{"compound": "ScBP2", "space_group": "C2/m", "method": "PET-MAD-S 1.6 (machine-learned potential)", "bulk modulus [GPa]": 104}
{"compound": "ScLuO2Br2", "space_group": "P4mm", "system": "-3.6% biaxial (001) strain at constant perpendicular cell length", "method": "SevenNet-l3i5+D3(BJ) (machine-learned potential)", "lowest optical phonon at the zone centre (negative if imaginary) [cm⁻¹]": 68.14}